Calculated properties

Ba3P2Se8 (P21/c) by r2SCAN+rVV10 -> theoretical band gap 1.5 eV
monoclinic Ti4Zn2In5 (P2/m) by DFT (r2SCAN) -> theoretical band gap 0.0 eV
orthorhombic NaSi2O4(OH)·H2O (Fdd2) by hybrid DFT (HSE06) -> theoretical band gap 7.0 eV
MgPtAu2 (I-4m2) by DFT (r2SCAN) -> theoretical band gap 0.0 eV
monoclinic C7H4OBr2 (P2_1/m) by hybrid DFT (HSE06) -> theoretical band gap 2.5 eV
SrZnAsH (P3m1) by hybrid DFT (HSE06) -> theoretical band gap 2.1 eV
tetragonal Ba5Ca2Ta3O15 (I4/m) by DFT (r2SCAN) -> theoretical band gap 0.0 eV
K2Hg2TeO6 (C2/m) by hybrid DFT (HSE06) -> theoretical band gap 2.0 eV
tetragonal SrMg2InSi (I4mm) by DFT (r2SCAN) -> theoretical band gap 0.0 eV
orthorhombic ZrFe4Si2 (Pnnm) by DFT (r2SCAN) -> theoretical band gap 0.0 eV
tetragonal BaCo4Sb2O12 (I4/m) by hybrid DFT (HSE06) -> theoretical band gap 3.7 eV
hexagonal Ce2USe3S3 (P-62m) by hybrid DFT (HSE06) -> theoretical band gap 0.0 eV